Simulation summary

BiAlBr₆ (R3, No. 146) by r²SCAN+rVV10 => calculated E_gap 3.5 eV
PbCO3 (R3m) by HSE06 => calculated E_gap 4.9 eV [experiment: PbCO3 (Pnma): band gap = 4.4 eV]
YOsH6 (I-4m2) by r2SCAN => calculated E_gap 0.0 eV
GeBrCl (Pmm2, No. 25) by HSE06 => calculated E_gap 0.8 eV
K₄HI₃ (R3m, No. 160) by r2SCAN => calculated E_gap 3.6 eV
WTeO₅ (P2₁, No. 4) by r²SCAN+rVV10 => calculated E_gap 3.1 eV
K₃OI (Pm-3m, No. 221) by HSE06 => calculated E_gap 2.4 eV
Zn₂SeBr₂ (I-4m2, No. 119) by HSE06+D3 => calculated E_gap 3.5 eV
Li₂Sr₂MgTl₅ (P4/mbm, No. 127) by r2SCAN => calculated E_gap 0.0 eV
NaLiTeO₄ (P2/m, No. 10) by HSE06 => calculated E_gap 3.8 eV
Rb₂PtH₃At₃ (P31m, No. 157) by HSE06 => calculated E_gap 3.6 eV
ThNBr (thorium nitride bromide) (P4/nmm, No. 129) by HSE06 => calculated E_gap 3.6 eV
Ga2S3 (Cm) by r2SCAN => calculated E_gap 1.6 eV [experiment: Ga2S3 (Cc): band gap = 3.2 eV]
HgV₂O₆ (mercury(II) metavanadate) (P-1, No. 2) by GW (G₀W₀@r²SCAN) => calculated E_gap 4.0 eV
Li11Ta3O9F4 (Cm) by HSE06 => calculated E_gap 2.8 eV
Na7(HPO4)2(PO4) (Pmn21) by DD-RSH-CAM => calculated E_gap 8.8 eV